r²SCAN run on In2La4O (I4/mmm), neutral La monovacancy (next to 2 O), 35-atom supercell, referenced to the pure elements finished: defect formation energy = 1.60 eV